Within rev-vdW-DF2, adsorbed CH3C(N)NC(CH2)CO on Cu(111) is found to have a shortest C–Cu bond length between adsorbate and surface of 1.97 Å, a shortest O–Cu bond length between adsorbate and surface of 2.15 Å, a shortest N–Cu bond length between adsorbate and surface of 1.95 Å, a longest C–C bond in the adsorbed species of 1.52 Å, a C–O bond length in the adsorbate of 1.25 Å and a r_max(C–N), adsorbate-internal bonds of 1.35 Å.